Computed values

transition-state theory on ωB97M-V//r2SCAN+rVV10 run on amorphous SiO2 with a methylated surface, used as a model of SiOCH, having 2.8 Si-CH3 and 1.4 OH per square nanometer, reaction O-H* + TiI4 → O-TiI3* + HI, supercell area 1.45 nm², p_gas = 10 Pa (remark: not checked against measurements; one patch of a glass that a learned potential made; the slab may have a lower form) finished: log10 of the rate coefficient for desorption of the gaseous product in s⁻¹ at 250 °C = 12.7